{"formula": "α-cristobalite SiO2(101) with 4.9 single silanols per nm²", "case": "Hf atom (bonded to 4 Br, and to 2 O of the surface) of intact adsorbed HfBr4, coverage 0.61 per nm²", "xc": "HSE06 ΔSCF on r²SCAN+rVV10 geometries", "remark": "not checked against measurements; less sure for a transition metal in a compound", "Hf 4f7/2 core-level shift with respect to Hf bound to 4 Br atoms in gaseous HfBr₄ [eV]": -0.73}
{"formula": "Rh", "sg": "Fm-3m", "case": "Nb migration by the vacancy mechanism, path: the lowest for long-range travel, on Rh's site, paired with a vacancy of Rh", "xc": "RPBE", "migration energy ΔEm [eV]": 1.74}
{"formula": "the reaction cyclo[CCCH(O)CHCHCH]* → CCHCHCHCH(C)O* on Ru(10-11)", "xc": "rev-vdW-DF2", "TS bond distance of the cleaving C–C bond [angstrom]": 2.02, "rigid-slab imaginary frequency at the first-order saddle point, given as a positive number [1/cm]": 430, "net adsorbate charge at the transition state from Bader analysis [e]": -1.34, "ZPE difference between transition state and initial state [eV]": -0.06}
{"formula": "gaseous tBuSH", "case": "name: tert-butanethiol", "xc": "binary-encounter-Bethe (BEB) theory on Hartree-Fock orbitals with an ωB97M-V threshold", "remark": "not checked against measurements", "electron-impact ionisation rate coefficient for Maxwellian electrons at kT = 2 eV [m³/s]": 3.8e-16, "electron-impact ionisation rate coefficient for Maxwellian electrons at kT = 3 eV [m³/s]": 2.9e-15, "electron-impact ionisation rate coefficient for Maxwellian electrons at kT = 5 eV [m³/s]": 1.9e-14, "electron-impact ionisation rate coefficient for Maxwellian electrons at kT = 10 eV [m³/s]": 9.9e-14}
{"formula": "the reaction Ir(EtCp)(chd)(g) + 69/4 O2(g) → Ir(s) + 13 CO2(g) + 17/2 H2O(g)", "case": "chd: 1,3-cyclohexadiene", "xc": "rev-vdW-DF2", "remark": "this method missed its lab check, putting depositions too far uphill", "ΔE_elec of reaction [eV]": -72.08, "ΔG_rxn (200 °C, each gas at 1 bar) [eV]": -73.65, "ΔG_rxn (300 °C, each gas at 1 bar) [eV]": -74.07, "ΔG_rxn (400 °C, each gas at 1 bar) [eV]": -74.49}
{"formula": "reaction of adsorbed N(CH₃)₂ with adsorbed CH₃OH to form adsorbed HN(CH₃)₂ and CH₃O on Mo(321)", "xc": "harmonic transition-state theory on rev-vdW-DF2", "remark": "this method missed its lab check on barriers", "log10 of the forward rate coefficient in s⁻¹ per surface site at 200 °C, for unit coverages of the reactants": 7.2, "log10 of the forward rate coefficient in s⁻¹ per surface site at 300 °C, for unit coverages of the reactants": 8.1, "log10 of the forward rate coefficient in s⁻¹ per surface site at 400 °C, for unit coverages of the reactants": 8.8, "log10 kb (s⁻¹ per site, unit coverages) at 300 °C": 3.7}
{"formula": "wurtzite GaN", "sg": "P63mc", "case": "O on N's site next to a vacancy of N, in its lowest form at each charge", "xc": "DD-r²SCAN", "remark": "the pair may not be bound; its two charges lie on unlike sites or axes; not checked against measurements", "(2+/+) defect level above the top of the valence band [eV]": 2.65, "shift per unit pressure of the (+2/+1) defect level measured from the valence band edge, ET − EV [meV/GPa]": -9, "pressure coefficient of the (+2/+1) transition level relative to the conduction band, as depth below the CBM [meV/GPa]": 47}
{"formula": "the reaction CH3C(CH2)CH3* → CH3C(CH2)CH2* + H* on Al-terminated RuAl(100)", "xc": "RPBE//rev-vdW-DF2", "activation energy from the adsorbed reactant [eV]": 1.09, "ETS − E(gas-phase reactant) [eV]": 1.08}
{"formula": "the (30-32)[1-210] symmetric tilt grain boundary in hcp Re", "xc": "r²SCAN", "smallest distance between two Re atoms [angstrom]": 2.45}
{"formula": "an isolated pair of neutral S and Rh atoms", "case": "lowest electronic state found, head-on collision, by centre-of-mass energy", "xc": "scalar-relativistic CCSD(T)", "remark": "not checked against measurements", "closest-approach distance at 1000 eV [angstrom]": 0.548, "closest-approach distance at 3000 eV [angstrom]": 0.3748}
{"formula": "bare m-HfO₂(1̄11) surface", "case": "O atom (bonded to H and C, and to Hf of the surface; donating an H bond to O) of intact adsorbed EtOH, coverage = 0.76/nm2", "xc": "HSE06 ΔSCF on r²SCAN+rVV10 geometries", "remark": "its lab check passed, but had no case like this", "EB(O 1s) (adsorbate-free surface E_vac = 0, calibrated to one experimental line) [eV]": 537.74, "O 1s binding energy shift relative to the substrate peak [eV]": 2.26}
{"formula": "ZrHfO₄", "sg": "P2₁", "case": "interstitial Si, atomically ordered alloy", "xc": "HSE", "remark": "a lower state may be missing; a further charge may be stable; the guest may have taken a host atom's site; this method missed its lab check", "q_min (lowest stable charge state) [e]": -4}
{"formula": "a-InGaZnO₄:H_i", "case": "Fermi energy at EC, chemical potential set by ½H₂", "xc": "HSE06 (relaxed in HSE06)", "remark": "a learned potential made the glass; not checked against measurements; some of its traps are shallow in r2SCAN, and may ionise in a larger cell", "standard deviation of the formation energy over sites, charge state -1 [eV]": 0.36}
{"formula": "m-ZrO₂ (space group P21/c) with uncompensated oxygen vacancies at 1.56% of oxygen sites", "case": "relaxed lattice, Zr₃₂O₆₃ simulation cell", "xc": "HSE", "remark": "not checked against measurements", "pseudocubic short-axis length [angstrom]": 5.150, "intermediate pseudocubic lattice parameter [angstrom]": 5.197, "largest pseudocubic lattice parameter [angstrom]": 5.319}
{"formula": "ZnO", "case": "vanadium atom occupying a Zn lattice site, charge +2, spin 1/2, about Cs symmetry, nucleus: O with 1 V at 1.80 Å and 3 Zn at 2.10 to 2.17 Å, 1.8 Å from the atom with the most spin", "xc": "HSE", "integrated p spin density inside the atomic PAW sphere [electrons]": -0.008}
{"formula": "atomic Si adsorbed on Co/Si-terminated CoSi(100)", "xc": "optB88-vdW//rev-vdW-DF2", "remark": "the same calculation in rev-vdW-DF2 missed its lab check", "E_f (vs. SiH₄(g), H₂(g)) [eV]": -0.15}
{"formula": "TiO₂ in the rutile structure", "case": "(100) film strained 50% of the way to the lattice of IrO2, space group Pnn2", "xc": "GGA-PBEsol", "remark": "not checked against measurements; functionals give different space groups", "calculated E_gap [eV]": 2.03}
{"formula": "reaction of [SbF₃(OH)₃]⁻ with HF in water to give [SbF₄(OH)₂]⁻ and H₂O", "xc": "PBE0-D3(BJ)/SMD//B3LYP-D4 with 12 explicit outer waters", "remark": "not checked against measurements, and ωB97M-V/SMD's mean absolute error on binding constants is 1.8 log units", "log K value for the reaction at 25 °C": 1.1}
{"formula": "the gas-phase dissociative ionization e⁻ + Ta(NtBu)(NEtMe)2 → Ta(NtBu)(NEtMe)⁺ (rearranged) + NEtMe + 2 e⁻", "xc": "PBE0-D3(BJ)//ωB97X-D3(BJ)", "remark": "not checked against measurements", "0 K thermochemical limit for the reaction [eV]": 9.54}
{"formula": "Al3Sc", "sg": "Pm-3m", "case": "Mn on Al's site", "xc": "r²SCAN", "defect relaxation volume (216-site supercell) [Å^3]": 0.6, "d_min(defect–Al) [angstrom]": 2.83, "net atomic charge of the Mn defect atom from Bader analysis [e]": -0.37, "Mn defect site moment along the supercell's total magnetic moment [Bohr magnetons]": 3.64}
{"formula": "gaseous tert-butanethiol (tBuSH)", "case": "C atom (bonded to 3 C and S), free molecule", "xc": "r²SCAN ΔSCF on r²SCAN+rVV10 geometries", "carbon 1s ionisation energy referred to the vacuum level and calibrated against one measured line [eV]": 291.52, "C 1s core-level shift with respect to C bound to 4 H atoms in gaseous CH₄ [eV]": 0.68, "initial-state contribution to the C 1s core-level shift relative to C bonded to 4 H in gas-phase CH₄ [eV]": 1.99, "final-state component ΔE_final of the C 1s shift from C bonded to 4 H in CH₄ gas [eV]": -1.31}
{"formula": "Ta2C", "sg": "P-3m1", "case": "Al migration by the vacancy mechanism, on Ta's site, paired with a vacancy of Ta", "xc": "r²SCAN", "remark": "not checked against measurements", "solute–vacancy binding enthalpy at 0 K (positive when the pair is bound) [eV]": 0.51}
{"formula": "amorphous In-Ga oxide (In:Ga = 1:1)", "case": "36 In atoms, defect-free, quenched sample 4", "xc": "LAK on r²SCAN geometries", "remark": "such values missed their lab check, which had only other elements; a learned potential made the glass", "mean absolute ¹¹⁵In quadrupolar coupling constant C_Q over all sites [MHz]": 214, "mean absolute value of C_Q (e²qQ/h) for ¹¹⁵In in the 16 InO5 polyhedra [MHz]": 223, "mean absolute value of C_Q (e²qQ/h) for ¹¹⁵In in the 15 InO6 polyhedra [MHz]": 203, "mean absolute value of C_Q (e²qQ/h) for ¹¹⁵In in the 3 InO7 polyhedra [MHz]": 159}
{"formula": "4H-SiC", "case": "interstitial H adjacent to a Cl atom occupying a C lattice site, 4H polytype, charge +1, C1 symmetry, atom: the defect's H, with 1 Si as neighbours", "xc": "r²SCAN", "highest single-atom vibrational wavenumber with all other atoms frozen [1/cm]": 2285, "Einstein wavenumber along the intermediate principal axis (all other atoms fixed) [1/cm]": 1371, "Einstein wavenumber along the softest principal axis (all other atoms fixed) [1/cm]": 1275}